We ran transition-state theory on RPBE-D3(0) on r2SCAN+rVV10 geometries on one S atom on free-standing monolayer h-BN with a four-atom hole (one B and its three neighbours) (remark: not checked against measurements; bonds of the sheet break open; only between two bound sites, not for getting free; leaving the opening costs more; rough, by a factor of ten or more; no tunnelling) and found that its log10 of the rate constant in s⁻¹ for crossing the barrier through the sheet from the landing site at 25 °C is 1.0 and its log10 of the rate constant in s⁻¹ for crossing the barrier through the sheet from the landing site at 400 °C is 7.5.
When one Ne atom on suspended graphene containing a double vacancy with its 4 rim C atoms replaced by N is calculated with transition-state theory on rev-vdW-DF2 on r2SCAN+rVV10 geometries (remark: not checked against measurements; rough, by a factor of ten or more; no tunnelling), the log10 of the permeation rate per pore in s⁻¹ from the gas at 1 bar and 25 °C is -46.5 and the log10 of the permeation rate per pore in s⁻¹ from the gas at 1 bar and 400 °C is -17.3.
When one Br atom on free-standing graphene with a Stone-Wales defect is calculated with transition-state theory on RPBE-D3(0) on r2SCAN+rVV10 geometries (remark: not checked against measurements; bonds of the sheet break open; the atom probably desorbs more easily than it passes; rough, by a factor of ten or more; no tunnelling), the log10 of the rate constant in s⁻¹ for crossing the barrier through the sheet from the landing site at 25 °C is -116.8 and the log10 of the rate constant in s⁻¹ for crossing the barrier through the sheet from the landing site at 400 °C is -45.5.